Calculated properties

## Hf on Ga's site with added H near the interface of amorphous Al2O3 on amorphous InGaZnO4, 3.8 Å into the amorphous InGaZnO4 from interface 1
DFT (r2SCAN) results
remark: one site in one model; includes a wider rearrangement of the stack; not checked against measurements
energy to release H to an interstitial site 4.7 Å into amorphous InGaZnO₄, Fermi level at the VBM of amorphous InGaZnO₄: -0.18 eV
binding energy (positive if bound) relative to interstitial H 4.7 Å into the amorphous InGaZnO₄, Fermi level at mid-gap of amorphous InGaZnO₄: -0.18 eV
binding energy of H relative to interstitial H at 4.7 Å into the amorphous InGaZnO₄, positive for bound, E_F at the a-InGaZnO₄ CBM: -0.18 eV

## β-Si3N4 (P63/m), C on N's site next to C on Si's site, charge -3, C1 symmetry, local vibrational mode: the 2nd highest of 2 found about its light atoms, in a phonon gap
DFT (r2SCAN) results
remark: its lab check passed, but had no case like this; further local modes may be missing; may lie within the host's longitudinal optical band
harmonic vibrational wavenumber: 765 cm⁻¹
harmonic frequency with both ¹²C atoms of the defect replaced by ¹³C: 753 cm⁻¹